Calculated properties

| Compound | Space group | Functional | Permittivity at 633 nm (ε1) | Permittivity at 633 nm (ε2) |
|---|---|---|---|---|
| trigonal Ba-Ca-Zn-In compound BaCaZn2In2 | P-3m1 | DFT-r2SCAN | -2.9 | 21 |
| cubic Cd-In compound Cd3In | Pm-3m | DFT-r2SCAN | -36 | 12 |
| monoclinic Mg-Ni-Pt compound Mg8NiPt2 | C2/m | DFT-r2SCAN | -15 | 18 |
| hexagonal Pt-Zn-In compound Pt2Zn3In2 | P63/mmc | DFT-r2SCAN | -11 | 8.5 |
| tetragonal La-In-Al compound La5In4Al | P4/mmm | DFT-r2SCAN | -2.2 | 21 |
| Ag2Au5Zn | I4/mmm | DFT-r2SCAN | -16 | 4.3 |
| monoclinic Y6AsTe3S2 | C2/m | r²SCAN+rVV10 | -0.73 | 11 |
| ScZr2Ru | P4mm | DFT-r2SCAN | -1.8 | 18 |